When AlZn₂Fe₆ (C2/m, #12) is calculated with DFT (r2SCAN), the magnetic moment at the Zn site is -0.08 μ_B and the magnetic moment at the Al site is -0.13 μ_B.